DFT results

[r2SCAN+rVV10 on rev-vdW-DF2 geometries] (0001) face of bare cobalt, ordered monolayer of the carboxylic acid C13H26O2 (R-COOH → RCOO* + ½ H2, R = dodecyl), 5.44 molecules per square nanometre, with 2 in the computational cell (remark: not checked against measurements; uncertain by about 0.2 μB): Δμ_spin of the ferromagnetic slab (coated − uncoated) = 0.2 μB per molecule